DFT results

Crystal  Space group  Case  Functional  Remark  Result
AsB4P3  Cm  -  PBEsol  -  mean electronic relative permittivity 9.407; long-wavelength refractive index (mean over directions) 3.067
Na3Ba3AsSb2  P-62m  -  PBEsol  doubtful  mean electronic relative permittivity 9.893; long-wavelength refractive index (mean over directions) 3.145
Cd2InNaSSe3  Cm  using the NaCd2GaSe3S cell parameters  PBEsol  doubtful  mean electronic relative permittivity 6.335; long-wavelength refractive index (mean over directions) 2.517
F7K3Zn2  I4/mmm  (100) biaxial strain, ε∥ = +2.4%, ε⊥ = 0  r2SCAN+D3(BJ)  -  mean electronic relative permittivity 2.135; long-wavelength refractive index (mean over directions) 1.461
Au2BiCl6Tl  R-3  -  SG4  -  mean electronic relative permittivity 4.562; long-wavelength refractive index (mean over directions) 2.136
GaInO7Zn4  P6_3/mmc  under biaxial strain of +2.4% in the (0001) plane  r2SCAN+D3(BJ)  -  mean electronic relative permittivity 4.212; long-wavelength refractive index (mean over directions) 2.052
BaMgS2  Pmmn  -  PBEsol  -  mean electronic relative permittivity 5.201; long-wavelength refractive index (mean over directions) 2.280
MgS3Se3Zn5  P3m1  under biaxial strain of -1.2% in the (0001) plane  r2SCAN+D3(BJ)-ATM  -  mean electronic relative permittivity 5.518; long-wavelength refractive index (mean over directions) 2.349; birefringence (extraordinary less ordinary index) 0.002